Simulation summary

Zn₆CdTe₇ (space group R3m, No. 160) by PET-MAD-S 1.6+D3(BJ) (machine-learned potential) => bulk modulus 48 GPa